Ni3W in Pm-3n; DFT (PBEsol); mean atomic volume 11.7 Å^3/atom
CsSrCO3F in P-6m2; r2SCAN+D3(BJ)-ATM; me* 0.53 m₀
PbHg2SSe2 in P3m1; PET-MAD-S 1.6 (machine-learned potential); enthalpy of formation -0.30 eV/atom
Al4Pt2Ru in R-3m, +1% uniaxial strain along [0001]; r2SCAN+SOC; density of states within about 0.2 eV of the Fermi energy 0.255 states/eV per atom